First-principles data

rev-vdW-DF2//r²SCAN+rVV10 gives the reaction Br(surface) + HF(g) → F(surface) + HBr(g) on silicon (100)-(2×1) with a single bromine on each dimer atom, after 5.1 Br per nm² are replaced by fluorine (1.18 nm² cell) (remark: r2SCAN+rVV10 missed its lab check on metals) an average reaction energy from zero to this coverage of -0.10 eV and a ΔE_r averaged over the coverage interval starting at 3.4 nm⁻² and ending at this coverage of -0.05 eV.